r2SCAN+SOC predicts that Ta3V2Mo3 (Immm, #71) (remark: doubtful: it includes the strain energy of another functional's geometry) has an energy of formation of -0.1 eV per atom.

r²SCAN gives RbK4CuSb2 (R-3m) an energy of formation of -0.5 eV per atom.

PET-OMat-S (machine-learned potential) gives ordered Cd0.25Zn0.75Se0.5Te0.5 (P3m1, #156) an energy of formation of -0.5 eV per atom.

PBEsol+D3 gives ordered Sr0.5Ca0.5Te2 (P4/nbm, #125) (remark: doubtful: it includes the strain energy of another functional's geometry) an energy of formation of -1.1 eV per atom.

PET-OMat-S (machine-learned potential) predicts that YSc2Ir3 (P4/mmm) has an energy of formation of -0.9 eV per atom.

r²SCAN gives YMn2GeSi (I4mm, #107) (remark: doubtful: it includes the strain energy of another functional's geometry) an energy of formation of -0.6 eV per atom.

GGA-PBEsol gives Hf3Rh2Co (P4/mmm) an energy of formation of -0.7 eV per atom.

HSE gives CdZn6Te7 (R3m, #160) (remark: doubtful: it includes the strain energy of another functional's geometry) an energy of formation of -0.6 eV per atom.

r²SCAN predicts that Ag3ZnIn3 (P63/mmc, #194) has an energy of formation of 0.0 eV per atom.

PET-MAD-S 1.6 (machine-learned potential) predicts that Cu2GeSTe2 (Imm2, #44) has an energy of formation of -0.2 eV per atom.

GGA-PBEsol predicts that BaCuAgO2 (C2/c, #15) has an energy of formation of -1.2 eV per atom.

r2SCAN+rVV10 predicts that Sr2Ba3CdPb2Te8 (C2/m, #12) (remark: doubtful: it includes the strain energy of another functional's geometry) has an energy of formation of -1.4 eV per atom.

r²SCAN gives Zr2V3IrGa2 (Imm2) (remark: doubtful) an energy of formation of -0.3 eV per atom.

GGA-PBEsol gives Ni3AuIn8 (Ibam, #72) an energy of formation of -0.2 eV per atom.

BEEF-vdW gives ordered WS1.5Te0.25Se0.25 (Pm, #6) an energy of formation of -0.7 eV per atom.

vdW-DF-cx gives La3AuAg3 (Imm2, #44) (remark: doubtful: it includes the strain energy of another functional's geometry) an energy of formation of -0.3 eV per atom.

PET-OMat-S (machine-learned potential) gives Sc2FeIn (P4/mmm, #123) an energy of formation of -0.3 eV per atom.

MS2 gives NaMoO3F (P21/m, #11) (remark: doubtful: it includes the strain energy of another functional's geometry) an energy of formation of -2.3 eV per atom.

r2SCAN+D3(BJ) gives Nb2CSTe (P3m1, #156) an energy of formation of -0.9 eV per atom.

optB86b-vdW predicts that In2AlAs2Sb (Cm, #8) (remark: doubtful: it includes the strain energy of another functional's geometry) has an energy of formation of -0.2 eV per atom.

AM05 predicts that ordered Ga0.75Al0.25As0.875Sb0.125 (Cm, #8) (remark: doubtful: it includes the strain energy of another functional's geometry) has an energy of formation of -0.3 eV per atom.

r2SCAN+rVV10 predicts that TaMnNi6 (P4/mmm, #123) (remark: doubtful: it includes the strain energy of another functional's geometry) has an energy of formation of -0.3 eV per atom.

GAM gives Sc4PdGa3 (P4/mmm) (remark: doubtful: it includes the strain energy of another functional's geometry) an energy of formation of -0.6 eV per atom.

MACE-MPA-0 (machine-learned potential) gives ZrSnO4 (I41/a, #88) an energy of formation of -2.6 eV per atom.